Calculated properties

| crystal | case | method | remark | lower limit of log₁₀[r_uptake(bare Si)/r_uptake(Si2N2O)] at 400 °C | lower limit of log₁₀[r_uptake(bare Si)/r_uptake(Si2N2O)] at 500 °C | lower limit of log₁₀[r_uptake(bare Si)/r_uptake(Si2N2O)] at 600 °C | upper limit of the log10 uptake rate ratio, bare Si vs. Si2N2O, at 400 °C | upper limit of the log10 uptake rate ratio, bare Si vs. Si2N2O, at 500 °C | upper limit of the log10 uptake rate ratio, bare Si vs. Si2N2O, at 600 °C |
|---|---|---|---|---|---|---|---|---|---|
| bare Si(100), with buckled dimers (p(2×2)) versus amorphous Si2N2O with 1.7 NH2, 3.4 OH and 3.4 NH per nm² | initial uptake of (tert-butyl)phosphine with no inhibitor, precursor partial pressure 10 Pa | transition-state theory on rev-vdW-DF2//r2SCAN+rVV10 (no better than guessing on published processes) | this method missed its lab check on sticking probabilities; first steps on ideal surfaces, not a film's selectivity; one patch of a glass that a learned potential made; the limits are for a further step that takes 1 s or no time; the slab has a lower form; this approach missed its lab check on selectivity; uptake on bare Si may be too low | 13.1 | 10.2 | 9.1 | 16.4 | 16.1 | 14.7 |